First-principles data

Q: What does LAK give for Li4Bi4SeS3 [Cm] (remark: doubtful: it includes the strain energy of another functional's geometry)?
A: The LiBiS–LiBiSe mixing energy (P21/m endmembers as reference) is 0.743 meV per atom.